DFT results

With SCAN, we obtain for Bi4 Ge1 O10 Si1 in #8 (remark: doubtful: it includes the strain energy of another functional's geometry) an energy of mixing from Bi2SiO5 and Bi2GeO5 in the Cmc21 structure of 3.531 meV/atom.